* wurtzite GaN (space group P63mc), Sn on Ga's site next to a vacancy of N, charge +1, spin 1/2, about C1 symmetry, nucleus: Ga with 3 N at 1.90 to 1.93 Å, 3.24 Å from the atom with the most spin: DD-PBE0 on HSE06 geometries (remark: the isotropic part lacks core polarization) A_iso(⁶⁹Ga) 400 MHz, b(⁶⁹Ga) (axial hf term, A∥ = a + 2b) 28.3 MHz
* β-gallia, beryllium-beryllium pair (Be_Ga–Be_Ga), charge -1, spin 1/2, on the Ga site with 4 O at a mean 1.84 Å and the Ga site with 4 O at a mean 1.84 Å, about Cs symmetry, nucleus: Ga with 4 O at 1.83 to 1.87 Å, 3.45 Å from the atom with the most spin, mean of 2 alike: PBEsol on HSE06 geometries (remark: the isotropic part lacks core polarization) A_iso(⁶⁹Ga) -13.5 MHz, b(⁶⁹Ga) (axial hf term, A∥ = a + 2b) 0.55 MHz
* zinc-blende gallium(III) arsenide (space group F4̄3m), arsenic-vacancy pair (As_Ga–Vac_Ga), charge 0, spin 1/2, about C1 symmetry, nucleus: Ga with 4 As at 2.43 to 2.52 Å, 2.43 Å from the atom with the most spin: r2SCAN on HSE06 geometries (remark: probably depends on the cell's size; the isotropic part lacks core polarization; in a test radical the isotropic part was over 25% off the all-electron value) A_iso(⁶⁹Ga) -35.7 MHz, b(⁶⁹Ga) (axial hf term, A∥ = a + 2b) 4.40 MHz
* zinc-blende GaP (space group F-43m), Cr on Ga's site, charge 0, spin 3/2, about C3v symmetry, nucleus: Ga with 4 P at 2.36 to 2.38 Å, 3.83 Å from the atom with the most spin, mean of 6 alike: DD-PBE0 on HSE06 geometries (remark: the isotropic part lacks core polarization) A_iso(⁶⁹Ga) 24.2 MHz, b(⁶⁹Ga) (axial hf term, A∥ = a + 2b) 0.66 MHz